First-principles data

Q: What does LAK on r²SCAN geometries give for an O atom (bonded to 2 In and 2 Zn; to 3 In and 2 Zn without the defect; 2.83 Å from the defect) at an O vacancy with one H 2.8 Å away (charge -1; as H on metal; the missing O was bonded to 3 In; the metals nearest to the vacant site are In at 1.4 Å, Zn at 2.0 Å, Zn at 2.4 Å, In at 2.5 Å and Zn at 3.2 Å) in indium zinc oxide (amorphous, 2 In per 1 Zn) (remark: such values missed their lab check; a learned potential made the glass; the structure isn't a minimum in HSE06; it may ionize in a larger cell; metals trap two of the electrons, and in HSE06 such forms are almost never as stable as charge +1)?
A: The quadrupole coupling C_Q of ¹⁷O is 4.63 MHz.

Task: estimate the DD-r²SCAN result for molybdenum replacing tin in tetragonal rutile SnO₂ (lowest-energy configuration for each charge state) (remark: not checked against measurements).
Answer: transition level above valence band (+2/+1) 1.61 eV, pressure coefficient of the transition level's height above the valence band (+2/+1) 1 meV/GPa and pressure coefficient of the transition level's depth below the conduction band (+2/+1) 53 meV/GPa

Q: What does PBEsol on rescaled r²SCAN geometries give for a suspended (101)-oriented film, 1.12 nm in thickness, of CuAl₂ [I4/mcm, No. 140] (conduction along [010] at 300 K, slab of 18 atomic layers cleaved to leave Al 0.34 Å above the underlying Cu plane on each face, ordered array of 4.3 N adatoms per nm² on the upper face) (remark: not checked against measurements; partly reconstructed from the ideal cut)?
A: The ballistic conductance per width is 6.74 G₀/nm, the ballistic conductance per cross-sectional area is 0.464 ×10¹⁵ S/m², the ratio to the bulk's ballistic conductance per area is 0.486 and the ratio to the bulk's conductivity (at the same constant relaxation time) is 0.245.

Q: What does r²SCAN give for an O atom (bonded to 2 In and 2 Ga; to 1 In and 2 Ga without the defect; 2.58 Å from the defect) at an O vacancy with one H 2.6 Å away (charge -1; as H on metal; the missing O was bonded to 3 In and 1 Ga; the metals nearest to the vacant site are In at 1.7 Å, Ga at 2.2 Å, In at 2.2 Å, Ga at 2.5 Å and Ga at 3.5 Å) in amorphous In-Ga oxide (In:Ga = 2:1) (remark: such values missed their lab check; a learned potential made the glass; metals trap two of the electrons, and in HSE06 such forms are almost never as stable as charge +1; the sign means little, as η is near 1)?
A: The quadrupole coupling C_Q of ¹⁷O is 2.34 MHz and the field-gradient asymmetry η is 0.97.

Task: estimate the DD-r²SCAN result for fluorine replacing oxygen paired with yttrium replacing zirconium in baddeleyite (ZrO₂) (lowest-energy configuration for each charge state) (remark: the supercell may bias an open shell's anisotropy; unreliable, as a carrier is only weakly bound; not checked against measurements).
Answer: lowest principal value of the elastic dipole (positive if it expands the crystal) (charge -1, Fermi level at the valence band top) 8.7 eV, middle principal value of the elastic dipole (positive if it expands the crystal) (charge -1, Fermi level at the valence band top) 9.2 eV and highest principal value of the elastic dipole (positive if it expands the crystal) (charge -1, Fermi level at the valence band top) 14.4 eV

Q: What does HSE06 give for an O vacancy with added H near the interface of SiO2 on Si(001) (1.1 Å into the amorphous SiO2 from interface 1) (remark: one site in one model; one charge is only metastable; this method missed its lab check)?
A: The transition level above valence band of Si (+1/0) is 1.40 eV, the transition level above valence band of Si (+1/-1) is 1.38 eV and the transition level above valence band of Si (0/-1) is 1.36 eV.

Task: estimate the LAK on r²SCAN geometries result for an In atom (with a share of the trapped electrons; neighbours O at 2.14, 2.15, 2.17 and 2.30 Å; nearest metal In at 3.00 Å; 1.72 Å from the defect) at an O vacancy (charge 0; the missing O was bonded to 4 In; nearest metals In at 1.7 Å, In at 2.0 Å, In at 2.5 Å, In at 2.9 Å and Zn at 3.7 Å) in a-In–Ga–Zn–O with cation ratio In:Ga:Zn = 10:1:1 (remark: such values missed their lab check, which had only other elements; a learned potential made the glass).
Answer: quadrupole coupling C_Q of ¹¹⁵In 117 MHz and field-gradient asymmetry η 0.71

Task: estimate the r²SCAN result for indium replacing tin paired with indium replacing tin in α-SnO [P4/nmm, No. 129] (defect charge of 0).
Answer: Bader charge of O (mean over 2 atoms 2.8 Å from the defect's centre) -1.30 e, Bader charge of O (mean over 2 atoms 2.9 Å from the defect's centre) -1.30 e, Bader charge of O (mean over 4 atoms 3.8 Å from the defect's centre) -1.30 e, Bader charge of Sn (mean over 2 atoms 3.9 Å from the defect's centre) 1.33 e, Bader charge of Sn (one atom 4.6 Å from the defect's centre) 1.33 e and Bader charge of Sn (mean over 3 atoms 4.7 Å from the defect's centre) 1.33 e

Task: estimate the r²SCAN+rVV10//rev-vdW-DF2 result for WOCl₄* dissociation into WOCl₃* and Cl* on the Si-terminated (112) surface of tetragonal WSi₂ with 12.1 preadsorbed O atoms per nm² (A = 1.24 nm²) (remark: the same calculation in rev-vdW-DF2 missed its lab check on clean surfaces' barriers; the barrier may be far too high, as the path may not begin at the reactant's lowest pose; the surface itself rearranges; the layer rearranges into a higher form than its reference, and a lower one may exist; may include a further rebuilding of the surface; a lower path, on which other bonds change too, may exist; it binds differently on the clean surface; the clean surface's value is doubtful).
Answer: energy of the transition state less that on the clean surface, both relative to the gas 1.90 eV

Task: estimate the rev-vdW-DF2 result for atomic O adsorbed on Ru/Si-terminated CsCl-type RuSi(110) precovered with 14.4 Si per nm² (A = 0.97 nm²).
Answer: net Bader charge on the adsorbate -1.63 e, work function change on adsorption 0.10 eV and highest harmonic wavenumber of the adsorbate 670 cm-1

Q: What does GGA-PBEsol give for the band of the wag of NH2 bonded to Ga and Hf (one mode per cell) at the reacting site after the step N-H* + HfCl4 → N-HfCl3* + HCl on (101̄0) surface of GaN with one NH₂ group bonded to each outermost gallium and one hydrogen atom to each outermost nitrogen (simulation cell of 1.0 nm²) (remark: the product may have lower forms)?
A: The harmonic wavenumber is 870 cm-1.

Q: What does HSE06 give for aluminum replacing silicon paired with aluminum replacing silicon in Si₂N₂O [Cmc2₁, No. 36] (charge 0, spin 1, about C1 symmetry, nucleus: Al with 1 O at 1.70 Å and 3 N at 1.81 to 1.87 Å, part of the defect, 1.87 Å from the atom with the most spin) (remark: the isotropic part lacks core polarization)?
A: The principal ²⁷Al hyperfine value (smallest in size) is -11.0 MHz, the principal ²⁷Al hyperfine value (middle in size) is -11.4 MHz and the principal ²⁷Al hyperfine value (largest in size) is -12.0 MHz.

Q: What does r²SCAN give for rhodium replacing magnesium in ordered Mg₀.₅Zn₀.₅O [Pmc2₁, No. 26] (chemically ordered alloy)?
A: The distance from the Rh atom to its nearest neighbour, O (charge +3) is 1.86 Å, the displacement of the Rh atom from the lattice site (charge +3) is 0.37 Å, the distance from the Rh atom to its nearest neighbour, O (charge +2) is 1.93 Å, the displacement of the Rh atom from the lattice site (charge +2) is 0.39 Å, the distance from the Rh atom to its nearest neighbour, O (charge 0) is 2.14 Å and the displacement of the Rh atom from the lattice site (charge 0) is 0.06 Å.

Task: estimate the rev-vdW-DF2 result for Si₂Cl₆(ads) on Mo₃Si(110) (Si-term., 3.0 CO/nm² preadsorbed) (A = 1.35 nm²) (remark: this method missed its lab check on clean surfaces; it binds differently on the clean surface).
Answer: change in adsorption energy from the clean surface (positive if weaker) -0.01 eV

Q: What does r²SCAN give for Si (Fd-3m) with Ti on 3.12% of the Si sites (1.5×10²¹ cm⁻³) (periodic array of neutral dopants, at the undoped r2SCAN lattice, no spin-orbit coupling) (remark: not checked against measurements)?
A: The mean energy of the Ti d level in the conduction band (above the valence band edge) is 1.50 eV, the bottom of the Ti d level in the conduction band (above the valence band edge) is 0.72 eV, the top of the Ti d level in the conduction band (above the valence band edge) is 2.33 eV, the filling of the Ti d level in the conduction band is 0.0 % and the share on Ti of the Ti d level in the conduction band is 60 %.

Q: What does HISS + transition-state theory with a kT/h prefactor give for an O vacancy close to the o-Hf₀.₅Zr₀.₅O₂(100)/a-Al₂O₃ heterointerface (0.1 Å into the orthorhombic Hf0.5Zr0.5O2 from interface 2, total charge +1, reaction: H in the O vacancy → the vacancy + H on a nearby anion) (remark: one path at one site in one model; the products have a lower arrangement; not checked against measurements)?
A: The log10 of the zero-point-corrected reverse rate per second (at 125 °C) is 6.1 and the log10 of the zero-point-corrected reverse rate per second (at 400 °C) is 9.1.

Task: estimate the r²SCAN+rVV10 result for the reaction C=C + HBr → C(Br)-CH of one molecule with one C=C bond in hydrogenated amorphous carbon with 36 atomic percent hydrogen (simulated as C₉₆H₅₄) (at one 1.34 Å bond picked for a low transition state, with the attacked C bonded to 3 C, and the double bond's other C to 1 H and 2 C at angles of 119° and 126° to the bond, with the molecule beside it, before it reacts) (remark: the glass is a bond-switching model).
Answer: distance from the attacked C to the double bond's other C 1.34 Å, distance from the attacked C to the molecule's Br 3.08 Å, distance from the molecule's Br to the transferred H 1.45 Å and distance from the double bond's other C to the transferred H 4.41 Å

Q: What does HSE06-D3(BJ)//r²SCAN+rVV10 give for the reaction Hf* + 4 F* + 2 HCOOH(g) → Hf vacancy + HfF2(HCOO)2(g) + 2 HF(g) at a top Hf atom (originally bonded to 6 F; already out on the surface, 6.3 Å from its lattice site) on fluorinated m-HfO₂(1̄11) with 18.3 F/nm² (restructured surface, 1.31 nm² supercell) (remark: r2SCAN+rVV10 missed its lab check on which materials etch; the surface has many rebuilt forms, and lower ones may exist; the surface is metastable, as it has a lower form)?
A: The overall reaction energy per atom removed is 2.80 eV.

Task: estimate the LAK with a full core hole on r²SCAN geometries result for an O atom (neighbours Zn at 1.89 Å (which has 3 O), Zn at 1.95 Å (4 O), Zn at 2.10 Å (5 O), In at 2.19 Å (5 O)) in indium zinc oxide (amorphous, 1 In per 5 Zn) (sample 6, generated by quenching, no defect introduced, smeared by 1 eV, energy axis anchored to the peak position measured for ZnO) (remark: such values missed their lab check; a learned potential made the glass).
Answer: onset of the O K-edge absorption (where the cross-section reaches 0.25 Mb) 531.77 eV, centroid of the O K-edge absorption (over 528 to 548 eV) 538.57 eV, peak energy of the O K-edge absorption (1st of 4 peaks) 533.4 eV, peak energy of the O K-edge absorption (2nd of 4 peaks) 534.9 eV, peak energy of the O K-edge absorption (3rd of 4 peaks) 537.5 eV and peak energy of the O K-edge absorption (4th of 4 peaks) 540.9 eV

Q: What does harmonic transition-state theory on rev-vdW-DF2 give for the reaction SiH2Cl2* → SiH2Cl* + Cl* on Si-terminated CoSi2(111) precovered with 2.7 Me-amd per nm² (1.49 nm² cell, Me-amd: N,N'-dimethylacetamidinate) (remark: this method missed its lab check on clean surfaces' barriers; the layer has a lower arrangement that the search missed; the barrier may be too low, as DFT didn't follow the whole path)?
A: The log10 of the forward rate constant in s⁻¹ (200 °C) is 10.3, the log10 of the forward rate constant in s⁻¹ (300 °C) is 10.6 and the log10 of the forward rate constant in s⁻¹ (400 °C) is 10.8.

Q: What does GGA-PBEsol give for cubic zinc-blende GaN with 8.33% of the cations substituted by Zn and 8.33% by Sn (unstressed, disorder represented by a single Ga₄₀Zn₄Sn₄N₄₈ quasirandom cell) (remark: not checked against measurements)?
A: The lattice constant a is 4.541 Å.

Q: What does r²SCAN+rVV10//rev-vdW-DF2 give for Mo((CH3)3CN)2(CH3NCH2)(N(CH3)2) adsorbed on Mo/Si-terminated tetragonal MoSi2(110) (remark: the same calculation in rev-vdW-DF2 missed its lab check)?
A: The formation energy (against Mo(s), CH4(g), NH3(g) and H2(g)) is 9.06 eV.

Q: What does RPBE-D3//r²SCAN+rVV10 give for SiMe3Cl adsorbed on bare Si(111), with adatoms and rest atoms (2×2) (0.65 intact molecules per nm²) (remark: the same calculation in r2SCAN+rVV10 missed its lab check; at best metastable, as a reacted form is lower in r2SCAN+rVV10)?
A: The adsorption energy (negative if bound) is -0.40 eV.

Task: estimate the r²SCAN with a full core hole result for an O atom (neighbours Ga at 1.85 Å (which has 4 O), Zn at 1.90 Å (4 O), Ga at 1.93 Å (3 O); 3.07 Å from the defect) at an O vacancy (charge 0; the missing O was bonded to 1 Ga and 2 Zn; nearest metals Zn at 1.6 Å, Ga at 1.6 Å, Zn at 2.1 Å, Zn at 3.3 Å and Ga at 3.3 Å) in a-In–Ga–Zn–O with cation ratio In:Ga:Zn = 1:1:2 (1 eV broadening, energies calibrated against the measured ZnO peak) (remark: not checked against measurements; a learned potential made the glass; includes a lasting rearrangement of the glass).
Answer: peak cross-section of the O K-edge absorption (1st of 2 peaks) 1.14 Mb and peak cross-section of the O K-edge absorption (2nd of 2 peaks) 0.86 Mb